formula & space group & functional & calculated E$_g$^dir [eV] \\
\hline
NaHF & C2/m & DSH & 13.29 \\